At the CCSD(T) with measured sublimation enthalpies level, the reaction Ru(EtCp)(dmpd)(g) + 38 O3(g) → Ru(s) + 14 CO2(g) + 38 O2(g) + 10 H2O(g) (dmpd: 2,4-dimethylpentadienyl) shows a 298 K reaction enthalpy of -140.37 eV.
At the ωB97M(2) with measured sublimation enthalpies level, the reaction MoOCl3(g) + 3/2 HCHO(g) → Mo(s) + CO2(g) + 1/2 CO(g) + 3 HCl(g) (remark: the same calculation in ωB97M-V missed its lab check) shows a 298 K reaction enthalpy of -0.75 eV.